[r2SCAN] TiP-type HfP (P63/mmc), (0001) surface, ending in half a plane of P over Hf: specific surface energy = 2.2 J/m^2
[r2SCAN] alpha-AgGaO2(01-12) surface (R-3m, No. 166), top layer O, then AgGa: specific surface energy = 0.8 J/m^2
[r2SCAN] Cu2S2SeSn(100) surface (Cmc21, No. 36), top layer CuS, then SnSe: specific surface energy = 0.3 J/m^2
[r2SCAN] Mo2C (Pbcn), (010) surface, ending in Mo2C over Mo2C: specific surface energy = 3.1 J/m^2